{"compound": "ordered Sn0.5Ge0.5", "space_group": "I-4m2, tetragonal", "system": "(001) biaxial strain, ε = +0.8%", "method": "DFT-r2SCAN", "strain perpendicular to the (001) plane [%]": -0.700}
{"compound": "ordered Mg0.5Zn0.5O", "space_group": "P-4m2, tetragonal", "system": "(001) biaxial strain, ε = +1%", "method": "DFT-PBE", "strain perpendicular to the (001) plane [%]": -1.545}
{"compound": "Pb4SnSe5", "space_group": "I4/mmm, tetragonal", "system": "(001) biaxial strain, ε = -1%", "method": "DFT-PBE", "strain perpendicular to the (001) plane [%]": 0.205}
{"compound": "defect chalcopyrite HgGa2S4", "space_group": "I-4", "system": "+0.5% biaxial strain in the (001) plane", "method": "DFT-PBEsol", "strain perpendicular to the (001) plane [%]": -0.568}